Calculated properties

Task: estimate the PBE result for Cu4O3 (I41/amd).
Answer: density 5.80 g/cm³, energy above competing phases 6 meV/atom, cohesive energy 3.84 eV/atom and states at Fermi level 0.28 per eV per atom
Experimentally, it has a density of 6.04 g/cm³ (paramelaconite, tetragonal).